First-principles data

[SOGGA] AgZn2GaS4, (100) film, about 11 Å thick ({110} on the underlying tetragonal axes), with O for the outermost S: electron affinity = 4.65 eV
[r²SCAN] Pd3PtO2Cl4 [C2/m]: volume per atom = 20.3 A^3/atom
[EAM (force field)] Co3Ni3Cu [P63/m]: B_0 = 168 GPa
[r²SCAN] Mg3CrN4 [Pmn2_1], oxygen incorporated on the nitrogen sublattice (site 2 of 3), 1 of 16 replaced: total spin magnetic moment of the cell = 1 μB, maximum site-projected spin moment = 0.836 μB
[HSE06] potassium hexafluoroiridate(IV) (K2IrF6) [P-3m1], neutral hydrogen interstitial, supercell size: 27 atoms: calculated largest spacing between adjacent energy levels near the Fermi level = 2.738 eV, calculated energy gap between occupied and unoccupied states = 0.178 eV, total spin magnetic moment of the cell = 2 μB, maximum site-projected spin moment = 0.629 μB
[PBEsol] V3Au2 [I4/mmm], (110) surface, 8.6 Å film: surface energy per unit area = 1.94 J/m^2
[LDA] Pb5Sn2Se7 [Immm], neutral Sn-on-Se antisite (site 4 of 4), 28-atom cell (remark: doubtful): total spin magnetic moment of the cell = 0.000 μB, maximum site-projected spin moment = 0.000 μB
[PBEsol] Fe3CoPdNi3 [Pmm2]: total magnetic moment per atom = 1.49 μB/atom